{"formula": "orthorhombic ordered Cd0.4Hg0.4Zn0.2S", "sg": "F222, orthorhombic", "case": "Ga-for-Hg substitution (Ga(Hg)), substituted fraction x = 1/6", "xc": "MACE-MPA-0+D3(BJ) (machine-learned potential)", "ΔE_sub [eV]": -1.0}
{"formula": "orthorhombic O4 Zr3", "sg": "Fmmm, orthorhombic", "xc": "r²SCAN", "density of electronic states g(E) within roughly 0.4 eV on either side of the Fermi level [states/eV per atom]": 0.231}
{"formula": "(11-20)-oriented rhombohedral C4 Ti2 V1 W1 surface", "sg": "R3m, rhombohedral", "case": "6.0 Å slab", "xc": "HSE12s", "density of electronic states g(E) within roughly 0.2 eV on either side of the Fermi level [states/eV per atom]": 0.301}
{"formula": "(001)-oriented tetragonal Pt8 Sn1 surface", "sg": "I4/mmm, tetragonal", "case": "5.9 Å slab", "xc": "HSE12s", "calculated energy band gap [eV]": 0.0}
{"formula": "Co5Ni2Ga", "sg": "Amm2", "xc": "r²SCAN", "density of electronic states g(E) within roughly 0.4 eV on either side of the Fermi level [states/eV per atom]": 0.790, "spin polarisation in the vicinity of the Fermi level [%]": -60.47, "largest local spin magnetic moment μ_spin [Bohr magnetons]": 1.978}
{"formula": "SrAgIn2Sn", "sg": "I4mm", "case": "neutral Sn-on-In antisite, 25-atom cell, from the pure elements", "xc": "PET-OMat-S (machine-learned potential)", "E_f [eV]": 0.1}
{"formula": "Fe1 Ni1 Pt2", "case": "thin film exposing the (100) face, ~9 Å thick", "xc": "PBEsol", "density of electronic states g(E) within roughly 0.2 eV on either side of the Fermi level [states/eV per atom]": 1.114, "spin polarisation in the vicinity of the Fermi level [%]": -44.37, "largest local spin magnetic moment μ_spin [Bohr magnetons]": 3.202}
{"formula": "BaAu2SiSe4", "sg": "I222", "case": "(001) surface, 12.4 Å film", "xc": "TM", "ionization potential (IP) [eV]": 5.2}
{"formula": "trigonal Co2 Ni1 Pd1", "sg": "P3m1, trigonal", "xc": "HSE12s", "density of electronic states g(E) within roughly 0.4 eV on either side of the Fermi level [states/eV per atom]": 0.392, "spin polarisation in the vicinity of the Fermi level [%]": -48.64, "largest local spin magnetic moment μ_spin [Bohr magnetons]": 2.144}
{"formula": "tetragonal K1 Mg4 Sb3", "sg": "P4/mmm, tetragonal", "xc": "HSE06", "calculated maximum gap around the Fermi energy [eV]": 1.238, "calculated electronic gap between occupied and empty levels [eV]": 1.238}
{"formula": "trigonal Al2 P1 Zr6", "sg": "P31m, trigonal", "xc": "r²SCAN", "a-axis lattice constant [Å]": 7.588, "c-axis length [Å]": 3.697}
{"formula": "monoclinic Ca2 O8 Sr1 V2", "sg": "C2/m, monoclinic", "xc": "PBEsol", "remark": "doubtful: the cell and its end members may not have kept one structure", "Ca3V2O8–Sr3V2O8 mixing energy (C2/m endmembers as reference) [meV per atom]": -0.912}
{"formula": "TiSi2C3", "sg": "P3m1", "case": "neutral Si-on-C antisite (next to 4 Si), 54-atom cell, from the pure elements", "xc": "MACE-MPA-0 (machine-learned potential)", "E_f [eV]": 1.5}
{"formula": "monoclinic Mg1 Zr2", "sg": "C2/m, monoclinic", "xc": "r²SCAN", "cell volume per atom [A^3/atom]": 24}
{"formula": "Li2PdBr6", "sg": "P-31m", "case": "sheet, 1 layer", "xc": "HSE06+D3", "calculated energy band gap [eV]": 2.3}
{"formula": "HfZr3Sb2P2", "sg": "P3m1", "case": "(11-20) surface, 7.6 Å film", "xc": "HSE06", "density of electronic states g(E) within roughly 0.2 eV on either side of the Fermi level [states/eV per atom]": 0.405}